{"compound": "Li2AuSn", "space_group": "F-43m", "method": "DFT (PBEsol)", "density of states within about 0.2 eV of the Fermi level [states/eV per atom]": 0.250, "mean Fermi velocity [10⁵ m/s]": 10.61, "Drude plasma energy (mean over directions) [eV]": 6.739, "resistivity times mean free path, ρλ (mean over directions) [10⁻¹⁶ Ω m²]": 11.88}
{"compound": "Cu", "space_group": "Fm-3m", "system": "+1% biaxial strain in the (001) plane", "method": "r2SCAN meta-GGA", "remark": "doubtful: the differences between the cells may be largely numerical noise or rounding", "density of states within about 0.2 eV of the Fermi level [states/eV per atom]": 0.280}
{"compound": "Nb3VCN3", "space_group": "Pmm2", "system": "+2% uniaxial strain along [010], other dimensions held", "method": "r2SCAN meta-GGA", "density of states within about 0.2 eV of the Fermi level [states/eV per atom]": 0.550}
{"compound": "SrCaScReO6", "space_group": "F-43m", "method": "LAK", "density of states within about 0.2 eV of the Fermi level [states/eV per atom]": 0.473, "largest spin moment on one atom [μB]": 0.000}
{"compound": "MnCo2", "space_group": "Fd-3m", "method": "DFT-LDA", "density of states within about 0.2 eV of the Fermi level [states/eV per atom]": 1.596, "spin polarisation near the Fermi level [%]": 2.23, "largest spin moment on one atom [μB]": 3.110}
{"compound": "NbAg", "space_group": "Pm-3m", "method": "DFT (PBE)", "density of states within about 0.2 eV of the Fermi level [states/eV per atom]": 0.854, "mean Fermi velocity [10⁵ m/s]": 3.527, "energy relative to the Cmmm structure [meV/atom]": 280.6}
{"compound": "GaVCSi", "space_group": "P3m1", "method": "DFT (PBE)", "density of states within about 0.2 eV of the Fermi level [states/eV per atom]": 0.619, "mean Fermi velocity [10⁵ m/s]": 2.744, "spin polarisation near the Fermi level [%]": 38.86, "largest spin moment on one atom [μB]": 0.438}
{"compound": "Fe2CoNi", "space_group": "Pmmm", "system": "+3% biaxial strain in the (100) plane, other dimensions held", "method": "DFT (PBEsol)", "density of states within about 0.2 eV of the Fermi level [states/eV per atom]": 1.018, "mean Fermi velocity [10⁵ m/s]": 2.912, "spin polarisation near the Fermi level [%]": -63.78, "largest spin moment on one atom [μB]": 2.601, "energy relative to the unstrained cell [meV/atom]": 26.41, "mean in-plane stress, positive in tension [GPa]": 12.29}
{"compound": "PtCu2Al", "space_group": "C2/m", "method": "DFT (PBE)", "density of states within about 0.2 eV of the Fermi level [states/eV per atom]": 0.304, "mean Fermi velocity [10⁵ m/s]": 8.307}
{"compound": "MnFeSe2", "space_group": "P-3m1", "system": "-2.4% uniaxial strain along [0001], other dimensions held", "method": "DFT (PBE)", "remark": "doubtful", "density of states within about 0.2 eV of the Fermi level [states/eV per atom]": 0.433, "spin polarisation near the Fermi level [%]": 39.04}
{"compound": "Ti3P2Te3", "space_group": "P-62m", "method": "r2SCAN meta-GGA", "remark": "doubtful", "density of states within about 0.2 eV of the Fermi level [states/eV per atom]": 0.521}
{"compound": "TaGe", "space_group": "F-43m", "method": "WC+SOC", "density of states within about 0.2 eV of the Fermi level [states/eV per atom]": 0.867, "mean Fermi velocity [10⁵ m/s]": 3.540}
{"compound": "NbWMoSi6", "space_group": "Imm2", "system": "at 8 GPa", "method": "r2SCAN meta-GGA", "density of states within about 0.2 eV of the Fermi level [states/eV per atom]": 0.226}
{"compound": "TiSe2", "system": "sheet", "method": "DFT (PBE)", "density of states within about 0.2 eV of the Fermi level [states/eV per atom]": 0.272}
{"compound": "LiIn", "space_group": "Pm-3m", "method": "DFT (PBE)", "remark": "doubtful", "density of states within about 0.2 eV of the Fermi level [states/eV per atom]": 0.310}
{"compound": "Co5Pt2Cu", "space_group": "P3m1", "method": "r2SCAN meta-GGA", "density of states within about 0.2 eV of the Fermi level [states/eV per atom]": 0.763, "spin polarisation near the Fermi level [%]": -62.75, "largest spin moment on one atom [μB]": 2.059}
{"compound": "VP2", "space_group": "C2/m", "method": "DFT (PBEsol)", "remark": "doubtful", "density of states within about 0.2 eV of the Fermi level [states/eV per atom]": 0.169}
{"compound": "rock salt ScS", "method": "DFT (PBE)", "density of states within about 0.2 eV of the Fermi level [states/eV per atom]": 0.541, "mean Fermi velocity [10⁵ m/s]": 7.150}
{"compound": "CoCuAl3", "space_group": "P3m1", "method": "DFT (PBE)", "density of states within about 0.2 eV of the Fermi level [states/eV per atom]": 0.281, "Drude plasma energy (mean over directions) [eV]": 4.647, "Drude plasma energy (in the basal plane) [eV]": 5.032, "Drude plasma energy (along c) [eV]": 3.763, "resistivity times mean free path, ρλ (mean over directions) [10⁻¹⁶ Ω m²]": 15.61, "resistivity times mean free path, ρλ (in the basal plane) [10⁻¹⁶ Ω m²]": 13.22}
{"compound": "AgBiO3", "space_group": "R-3", "method": "RPBE", "remark": "doubtful", "density of states within about 0.2 eV of the Fermi level [states/eV per atom]": 0.220}
{"compound": "Bi2RuFeO6", "space_group": "R3", "system": "+3% uniaxial strain along [0001], other dimensions held", "method": "r2SCAN meta-GGA", "density of states within about 0.2 eV of the Fermi level [states/eV per atom]": 0.515, "spin polarisation near the Fermi level [%]": 60.51, "largest spin moment on one atom [μB]": 3.961}
{"compound": "Fe2Co3Ni3", "space_group": "Pmmm", "method": "DFT (PBE)", "density of states within about 0.2 eV of the Fermi level [states/eV per atom]": 0.845, "spin polarisation near the Fermi level [%]": -63.39, "largest spin moment on one atom [μB]": 2.706}
{"compound": "Mn2SeTe", "space_group": "P-6m2", "system": "+0.5% biaxial strain in the (11-20) plane", "method": "BLYP", "remark": "doubtful", "density of states within about 0.2 eV of the Fermi level [states/eV per atom]": 0.105}
{"compound": "Hf4Si3Ge", "space_group": "Cmmm", "method": "LAK", "density of states within about 0.2 eV of the Fermi level [states/eV per atom]": 0.373}